Computed values

At the DFT-HSE06 level, BeWN2 [P63mc, no. 186] shows a theoretical VBM–CBM gap of 1.91 eV.
According to DD-RSH-CAM with spin-orbit coupling, Ba4HgAl6O14 [I-42m] has a theoretical VBM–CBM gap of 6.68 eV.
At the DFT-r2SCAN level, InBr3 [Fddd, no. 70] shows a theoretical VBM–CBM gap of 3.09 eV.
According to DFT-r2SCAN, Sr7Sn2Bi2 [R-3m] has a theoretical VBM–CBM gap of 0.95 eV.
At the DFT-r2SCAN level, Ti3CN [C2/m, no. 12] shows a theoretical VBM–CBM gap of 0.00 eV.
According to DFT-HSE06, B2O3 [Imm2, no. 44] has a theoretical VBM–CBM gap of 8.63 eV. In the lab, B2O3 (phase not stated) shows a band gap of 9.0 eV.
According to DFT-HSE06, KPrCd2S4 [P-3m1, no. 164] (remark: 4f levels left out) has a theoretical VBM–CBM gap of 2.79 eV.
At the DFT-HSE06 level, Gd3NbO7 [Ama2, no. 40] shows a theoretical VBM–CBM gap of 4.34 eV.